When Sb2Se2Te (R3m) is calculated with rVV10 (remark: without LO-TO splitting), the top zone-centre optical mode is 178 cm-1.
We ran BEEF-vdW on orthorhombic Rb2NaKH4 (Cmmm, No. 65) and found that its average electron effective mass is 0.53 m_0.
When monoclinic FePt2Mn (C2/m, No. 12) is calculated with HISS (remark: doubtful: the cell isn't fully relaxed), the magnetic moment is 2.14 Bohr magnetons per atom.
We ran SOGGA11 on tetragonal YSc2Al2N5 (I4/mmm, No. 139) (remark: doubtful: the gap is so narrow that the bands may be inverted) and found that its average electron effective mass is 0.27 m_0.